Simulation summary

amorphous oxide with a metal composition of In:Ga:Zn = 5:1:6, O atom (bonded to 3 In and 1 Zn; 2.90 Å from the defect) at interstitial H (charge +1; as a hydroxyl; nearest metals In at 2.5 Å, In at 2.7 Å, In at 2.7 Å, Zn at 2.8 Å and Zn at 3.0 Å) by r2SCAN (remark: such values missed their lab check; a learned potential made the glass) → nuclear quadrupole coupling constant C_Q of ¹⁷O 3.17 MHz, electric field gradient asymmetry parameter 0.53
the reaction Ru(Me-amd)2(CO)2* + O* → Ru(Me-amd)2(CO)* + CO2* on Ru(10-15), Me-amd: N,N'-dimethylacetamidinate by harmonic transition-state theory on RPBE//rev-vdW-DF2 (remark: only an estimate, as no saddle converged) → log10 k_fwd (s⁻¹ per site, unit coverages) at 200 °C -8.6, log10 k_fwd (s⁻¹ per site, unit coverages) at 300 °C -4.6, log10 k_fwd (s⁻¹ per site, unit coverages) at 400 °C -1.8, log10 of the reverse rate constant in s⁻¹ at 300 °C, per site at unit coverages -7.6
the reaction CCCCC* → CCCC* + C* on Al/Ni-terminated NiAl(110) by harmonic transition-state theory on r²SCAN+rVV10//rev-vdW-DF2 (remark: the same calculation in rev-vdW-DF2 missed its lab check on barriers) → lg(k_fwd/s⁻¹) at 200 °C -3.5, lg(k_fwd/s⁻¹) at 300 °C -0.7, lg(k_fwd/s⁻¹) at 400 °C 1.3, log10 of the reverse rate constant in s⁻¹ at 300 °C, per site at unit coverages 2.6
removal of one hydrogen atom from an isolated SnH₃ molecule to leave SnH₂ by ωB97M-V//ωB97X-D3(BJ) (remark: not checked against measurements) → bond strength (BDE, 0 K) 2.04 eV
gaseous WH2F4, name: tetrafluorodihydridotungsten by binary-encounter-Bethe (BEB) theory on Hartree-Fock orbitals with an ωB97M-V threshold (remark: not checked against measurements; Hartree-Fock's electronic state may differ from DFT's) → Maxwellian electron-impact ionization rate coefficient at T_e = 2 eV 3.1e-17 m³/s, Maxwellian electron-impact ionization rate coefficient at T_e = 3 eV 3.9e-16 m³/s, Maxwellian electron-impact ionization rate coefficient at T_e = 5 eV 4.1e-15 m³/s, Maxwellian electron-impact ionization rate coefficient at T_e = 10 eV 3.2e-14 m³/s
Cl loss from Si₂Cl₆* to give SiCl₂SiCl₃* and Cl* on the Si-terminated (112) facet of tetragonal-phase MoSi₂ already carrying 9.7 O adatoms per nm², 1.24 nm² surface supercell by harmonic transition-state theory on RPBE//rev-vdW-DF2 (remark: the surface itself rearranges; the layer rearranges into a lower form than its reference; the layer has a lower arrangement that the search missed; counts from the reactant's rearranged layer; the search may have missed a lower arrangement of the layer; may include a further rebuilding of the surface; the barrier may be too low, as DFT didn't follow the whole path) → log10 of the reverse rate constant in s⁻¹ at 300 °C, per site at unit coverages -4.2
gas-phase dissociation SnH(OMe)2 → Sn(OMe)2 + H by ωB97M-V//ωB97X-D3(BJ) (remark: not checked against measurements) → bond strength (BDE, 0 K) 0.91 eV
polar orthorhombic HfO₂ (space group Pca2_1) with 6.25% of the cations replaced by La and 3.12% by Mo, no applied stress, Hf₂₉La₂MoO₆₄ quasirandom supercell (one configuration), homogeneous reversal via polar-spacer layer interchange by r2SCAN (remark: not checked against measurements; another path to the same state is lower) → ferroelectric switching barrier 50.0 meV per formula unit